Calculated properties

near-interface C_Si defect in SiO2/4H-SiC(1-100), on the 4H-SiC side, 2.8 Å from interface 1, site with 4 C nearest neighbors by HSE (remark: one site in one model; shallow levels aren't counted) => stable charge across the gap of 4H-SiC 0.00 e